DFT results

crystal & space group & theory & largest atomic moment [μB] & magnetisation [T] & lead of parallel spins over the best other order [meV per magnetic atom] \\
\hline
Na$_{4}$FeO$_{3}$ & Cc & r2SCAN & 3.19 & 0.00 & -13 \\